Calculated properties

one Ir atom on free-standing pristine monolayer 1H-MoS2, at 6% biaxial tension (where it lands) was studied in r2SCAN+rVV10, where its electrons lost by Ir according to Bader charge analysis equals -0.06 e, its μ_Ir (Hirshfeld) equals 0.18 μB, its total spin magnetic moment equals 1 μB, its r_min(Ir–Mo) equals 2.22 Å and its r_min(Ir–S) equals 2.27 Å. Within rev-vdW-DF2//r2SCAN+rVV10, the removal of one surface atom as AlBr(g) on Al(111) surface carrying 3.6 adsorbed bromine atoms per nm², with no termination before adsorption (0.83 nm² cell) (remark: not checked against measurements; an upper bound) is found to have a removal energy of the most easily removed site found, with surface species providing any ligands of 1.86 eV. Si3Ge (P-4m2) with In on 2.08% of the Ge sites (2.5×10²⁰ cm⁻³) (ordered alloy, periodic array of neutral dopants, at the undoped r2SCAN lattice, no spin-orbit coupling) was studied in LAK on r2SCAN geometries (remark: the same calculation in HSE06 missed its lab check), where its computed E_g(doped) − E_g(undoped), taken between host-like band edges equals -0.090 eV. The reaction PH3(g) → PH2* + H* (dissociative adsorption) at the two atoms of one dimer (bare Si and bare Si) on clean Si(001)-2×1, with one As atom in the nearest like top site that isn't bonded to the site (2.36 nm² cell) was studied in r2SCAN+rVV10, where its interatomic distance of the newly created P-Si bond in the reaction product equals 2.27 Å and its interatomic distance of the newly created H-Si bond in the reaction product equals 1.49 Å. Within rev-vdW-DF2//r2SCAN+rVV10, NF3 adsorbed on a clean amorphous InGaZnO4 surface (coverage 0.86 per nm², reacted: split into NO (with O from the surface, on O), F (on In and Zn) and 2 × F (on Ga), 3 F-N bonds opened) (remark: not checked against measurements; one small patch, and a learned potential made the glass; other products may be lower) is found to have a reaction energy for chemisorption from the gas, with reaction at the surface (negative = exothermic) of -5.47 eV. gaseous AlFBr2⁺ (doublet, cation of: dibromofluoroaluminium) was studied in ωB97X-D3(BJ), where its Hirshfeld charge on Al equals 0.80 e, its Hirshfeld charge on F equals -0.23 e, its Hirshfeld charge on each Br atom equals 0.21 e, its Hirshfeld spin population ρ_spin(Al) equals 0.01, its Hirshfeld spin population ρ_spin(F) equals 0.00 and its per-atom Br Hirshfeld spin population equals 0.50. An In atom (bonded to 6 O; 2.70 Å from the defect) at interstitial H (charge -1; as a hydroxyl; nearest metals Ga at 2.4 Å, Ga at 2.5 Å, In at 2.7 Å, In at 2.7 Å and Ga at 2.7 Å) in a-InGaO (In:Ga = 1:1) was studied in r2SCAN meta-GGA (remark: such values missed their lab check, which had only other elements; a learned potential made the glass; metals trap two of the electrons, and in HSE06 such forms are almost never as stable as charge +1; includes a lasting rearrangement of the glass), where its ¹¹⁵In NMR quadrupolar coupling parameter C_Q equals -364 MHz and its η (EFG) equals 0.49. Within DFT (PBEsol), Al0.75Sc0.25N in the flat-layer P6_3/mmc-type hexagonal structure (planarity imposed), cation sites 12.5% occupied by Ti and 4.17% vacant for charge neutrality (stress-free, one quasi-random Al28Sc12Ti6N48 cell) (remark: not checked against measurements) is found to have an energy relative to the wurtzite-type (B4) structure of 3.7 meV per formula unit. Within r2SCAN+rVV10//rev-vdW-DF2, Al(CH3)ClI(ads) → Al(CH3)Cl(ads) + I(ads) on Al-terminated Al3Ti(110) (remark: the same calculation in rev-vdW-DF2 missed its lab check; the top lies below the separated reactants or products) is found to have a forward barrier E_a,fwd, referenced to the adsorbed reactant of 0.02 eV and a transition-state energy relative to the gas-phase reactant of -1.96 eV. Within harmonic transition-state theory on optB88-vdW//rev-vdW-DF2, the reaction Ni(Cp)* → Ni* + (Cp)* on Ni/Si-terminated NiSi(111) (remark: the same calculation in rev-vdW-DF2 missed its lab check on barriers) is found to have a log10 k_f(200 °C) in s⁻¹ of 1.9, a log10 k_f(300 °C) in s⁻¹ of 3.8, a log10 k_f(400 °C) in s⁻¹ of 5.1 and a log10 of the site-normalized backward rate constant in s⁻¹ at unit coverages, 300 °C of 3.2. Within scalar-relativistic r2SCAN, the K + Os system (two neutral atoms in free space) (lowest electronic state found, positive if the Os end is positive) is found to have a μ at 1.3 Å separation of 0.27 D, a μ at 1.4 Å separation of -0.19 D, a μ at 1.5 Å separation of -0.89 D, a μ at 1.6 Å separation of -1.62 D, a μ at 1.8 Å separation of -3.12 D and a μ at 2 Å separation of -5.77 D. Within r2SCAN + a Boltzmann size-effect model, C54-titanium disilicide ((100) top surface, current in that plane and perpendicular to [011], single crystal with fully diffuse surfaces, with a the shortest axis and c the longest) (remark: not checked against measurements; its bulk resistivity comes from a calculation that missed its lab check) is found to have a ρ_film (5 nm, 295 K) of 25.3 micro-ohm cm, a ρ_film (10 nm, 295 K) of 18.4 micro-ohm cm and a ρ_film (20 nm, 295 K) of 14.7 micro-ohm cm. Within r2SCAN-D4//ωB97X-D3(BJ), gaseous ZnMe(CH2tBu) (name: methyl(neopentyl)zinc) (remark: not checked against measurements) is found to have an adiabatic IE of 8.02 eV. Randomly placed Si vacancies in WSi2 (I4/mmm) (5.8 per 100 lattice sites, or 9% of the Si sites) was studied in DFT (PBEsol), where its D_calc equals 9.89 g/cm3 and its volume change relative to the perfect crystal with the same number of lattice sites (uncertainty at least 0.5 percentage points) equals -1.5 %. Within r2SCAN meta-GGA, a Ga atom (bonded to 5 O; 3.97 Å from the defect) at an O vacancy (charge +2; the missing O was bonded to 1 In and 2 Ga; nearest metals Ga at 2.0 Å, Ga at 2.1 Å, In at 2.2 Å, Ga at 3.2 Å and In at 3.2 Å) in amorphous In-Ga oxide (In:Ga = 3:1) (remark: such values missed their lab check; a learned potential made the glass) is found to have a C_Q(⁷¹Ga) of -7.9 MHz and a η (EFG) of 0.57. Within rev-vdW-DF2 on r2SCAN+rVV10 geometries, the reaction Si-O + H2O → Si-OH + H-O of one molecule with one Si-O bond in non-crystalline ZrSiO4 (at one 1.67 Å bond picked for a low transition state, with the attacked Si bonded to 4 O, and the leaving O to 1 Si and 2 Zr at angles of 98° and 105° to the bond) (remark: not checked against measurements; a learned potential made the glass; other bonds change too; the search is unsure in glasses with a metal) is found to have an E(pre-reaction complex) − E(empty glass) − E(free molecule) of -0.72 eV. Within r2SCAN+rVV10//rev-vdW-DF2, the decomposition of surface-bound SiH2Cl to surface-bound SiHCl and hydrogen adatom on Ir(111) (remark: not checked against measurements) is found to have a reaction energy relative to isolated adsorbed species, without coadsorbate interactions of -1.09 eV. Within r2SCAN with HSE06 band edges + a hydrogenic model with r2SCAN's band mass, Be_Al in zinc-blende aluminum arsenide (in the growth that favours it most, with chemical potentials relative to the elements of -0.1 eV for Be and -0.95 eV for Al) (remark: not checked against measurements) is found to have an energy of formation for net charge 0 with the electron chemical potential at the VBM of 1.07 eV. Within PBE0-D3(BJ), gaseous Co(thd)2 (thd: 2,2,6,6-tetramethyl-3,5-heptanedionato) is found to have an interatomic distance between the central cobalt atom and the oxygen atom of the ligand of 1.926 Å, an IAO partial charge of the central Co atom of 1.35 e and a q_Bader(Co), central atom of 1.41 e. Within r2SCAN+rVV10//rev-vdW-DF2, the reaction Mo(CO)6(g) + 4 SiH3Cl(g) → MoSi2(s) + 2 SiCl2(g) + 6 CO(g) + 6 H2(g) (remark: this method missed its lab check, putting depositions too far uphill) is found to have a reaction energy (electronic) of 6.75 eV, a ΔG_rxn (200 °C, each gas at 1 bar) of 0.60 eV, a ΔG_rxn (300 °C, each gas at 1 bar) of -0.55 eV and a ΔG_rxn (400 °C, each gas at 1 bar) of -1.70 eV. the gas-phase reaction HfEt4 + H2S → HfEt3(SH) + C2H6 was studied in PBE0-D3(BJ), where its absolute value of the TS imaginary frequency equals 561 1/cm, its d_TS(S-H), breaking bond equals 1.516 Å, its d_TS(Hf-C), breaking bond equals 2.319 Å, its forming C-H bond length in the transition state equals 1.628 Å and its forming Hf-S bond length in the transition state equals 2.862 Å. Within r2SCAN+rVV10, the band of the antisymmetric Si-C stretch of CH3 bonded to Si (mixed with the skeletal bend at Si bonded to two C and two O; rock of CH3 bonded to Si; one mode per cell) at the reacting site after the step O-H* + O-SiMe2(NMe2)* → (O)2SiMe2* + HNMe2 (earlier: SiMe2(NMe2)2 binds at O-H and loses NMe2 as HNMe2) on a-SiO2 with 4.1 surface OH sites per nm² (1.5 nm² cell) (remark: such values missed their lab check in r2SCAN+rVV10; one small patch, and a learned potential made the glass; the product may have lower forms) is found to have a band position (harmonic approximation) of 827 1/cm. a slab model of the tetragonal HfO2 (001) surface (P42/nmc, free-standing, 4 cation layers) (indexed on a 3.6 × 3.6 × 5.2 Å cell, with 2 H2O taken up on each face per 25 Å² cell) was studied in PBEsol on r2SCAN+rVV10 geometries (remark: not checked against measurements; the film left that phase as it relaxed, and what it became depends on the search), where its slab energy in excess of the bulk crystal and free H2O at 0 K, divided by the total area of both surfaces equals -0.358 J/m² and its excess energy over the bulk monoclinic (P21/c) polymorph and free H2O molecules at 0 K equals -7.0 meV per cation. Within ωB97M-V//ωB97X-D3(BJ), the gas-phase dissociation MeCp → C5H4 (SMILES [C]1C=CC=C1) + CH3 (parent molecule: methylcyclopentadienyl radical) (remark: not checked against measurements) is found to have a bond dissociation energy at 0 K of 4.54 eV.